First-principles data

crystal & symmetry & theory & remark & result & measured \\
\hline
BaGaAl & P4/nmm & MACE-MPA-0 (machine-learned potential) & - & shear modulus (VRH average) 18.68 GPa; VRH Young's modulus 45.00 GPa; second-order elastic constant C11 60.13 GPa; second-order elastic constant C12 14.68 GPa; second-order elastic constant C13 15.46 GPa; second-order elastic constant C33 29.38 GPa & - \\
Al3Ga3P5As & P1 & PET-OMAD-S (machine-learned potential) & - & shear modulus (VRH average) 42.49 GPa; VRH Young's modulus 107.8 GPa; highest Gamma-point phonon wavenumber of the calculated cell 430.1 1/cm; ΔE_mix vs. C2 Ga6P5As and C2 Al6P5As 3.919 meV atom⁻¹; VRH Poisson's ratio 0.268; theoretical Vickers hardness (Hv, empirical model) 6.415 GPa & - \\
Ag5PdAl & P1 & SevenNet-0 (machine-learned potential) & - & shear modulus (VRH average) 18.44 GPa; VRH Young's modulus 52.10 GPa; highest Gamma-point phonon wavenumber of the calculated cell 205.0 1/cm; ΔE_mix vs. R-3 Ag6Al and R-3 Pd6Al -41.45 meV atom⁻¹; VRH Poisson's ratio 0.412; longitudinal sound velocity vl (polycrystalline) 3.645 km s⁻¹ & - \\
SrCa5SSe3Te2 & Cm & SevenNet-0 (machine-learned potential) & - & shear modulus (VRH average) 21.98 GPa; VRH Young's modulus 56.29 GPa; highest Gamma-point phonon wavenumber of the calculated cell 208.8 1/cm; ΔE_mix vs. C2/m Ca6SSe3Te2 and C2/m Sr6SSe3Te2 8.217 meV atom⁻¹; VRH Poisson's ratio 0.280; longitudinal sound velocity vl (polycrystalline) 4.320 km s⁻¹ & - \\
Ir3Co5Ni2 & P3m1 & MACE-MPA-0 (machine-learned potential) & - & shear modulus (VRH average) 111.6 GPa; VRH Young's modulus 291.6 GPa; second-order elastic constant C11 459.8 GPa; second-order elastic constant C12 204.1 GPa; second-order elastic constant C13 141.7 GPa; second-order elastic constant C33 388.5 GPa & - \\
Cu4MnTe2Se2 & C2 & PET-OMat-S (machine-learned potential) & - & shear modulus (VRH average) 18.22 GPa; VRH Young's modulus 49.26 GPa; highest Gamma-point phonon wavenumber of the calculated cell 224.6 1/cm; ΔE_mix vs. I-42m Cu4MnSe4 and I-42m Cu4MnTe4 4.136 meV atom⁻¹; VRH Poisson's ratio 0.352; longitudinal sound velocity vl (polycrystalline) 3.599 km s⁻¹ & - \\
InB3N4 & P3m1 & MACE-MPA-0 (machine-learned potential) & doubtful: it relaxed to a cell whose proportions differ from the given one's by over 8% & shear modulus (VRH average) 115.2 GPa; VRH Young's modulus 293.8 GPa; second-order elastic constant C11 488.8 GPa; second-order elastic constant C12 109.6 GPa; second-order elastic constant C13 131.7 GPa; second-order elastic constant C33 283.6 GPa & - \\
CuFeCoGe2 & Pmma & PET-OMat-S (machine-learned potential) & - & shear modulus (VRH average) 76.95 GPa; VRH Young's modulus 196.9 GPa; VRH Poisson's ratio 0.279; longitudinal sound velocity vl (polycrystalline) 5.521 km s⁻¹; aggregate shear-wave velocity VS 3.055 km s⁻¹; Debye temperature from elastic constants 430.6 K & - \\
Rb2CaZn2SeS3 & Cm & SevenNet-0 (machine-learned potential) & - & shear modulus (VRH average) 13.18 GPa; VRH Young's modulus 33.94 GPa; highest Gamma-point phonon wavenumber of the calculated cell 282.4 1/cm; ΔE_mix vs. C2/m Rb2CaZn2Se4 and C2/m Rb2CaZn2S4 0.029 meV atom⁻¹; VRH Poisson's ratio 0.288; longitudinal sound velocity vl (polycrystalline) 3.517 km s⁻¹ & - \\
Ag2HgGeS2Te2 & C2 & MACE-MPA-0 (machine-learned potential) & - & shear modulus (VRH average) 10.98 GPa; VRH Young's modulus 29.97 GPa; VRH Poisson's ratio 0.365; longitudinal sound velocity vl (polycrystalline) 2.949 km s⁻¹; aggregate shear-wave velocity VS 1.361 km s⁻¹; Debye temperature from elastic constants 149.8 K & - \\
Ca3Mg2NbO6 & C2 & SevenNet-0 (machine-learned potential) & - & shear modulus (VRH average) 56.75 GPa; VRH Young's modulus 146.8 GPa; highest Gamma-point phonon wavenumber of the calculated cell 471.9 1/cm; ΔE_mix vs. C2/m Mg5NbO6 and C2/m Ca5NbO6 40.82 meV atom⁻¹; VRH Poisson's ratio 0.294; longitudinal sound velocity vl (polycrystalline) 6.881 km s⁻¹ & - \\
ordered Ga0.5Al0.5Sb & Pca21 & PET-OMat-S (machine-learned potential) & - & shear modulus (VRH average) 26.69 GPa; VRH Young's modulus 66.84 GPa; VRH Poisson's ratio 0.252; theoretical Vickers hardness (Hv, empirical model) 4.030 GPa; longitudinal sound velocity vl (polycrystalline) 3.958 km s⁻¹; aggregate shear-wave velocity VS 2.279 km s⁻¹ & Ga0.5Al0.5Sb (alloy, F-43m): Knoop hardness 335 kgf/mm² (polycrystal) \\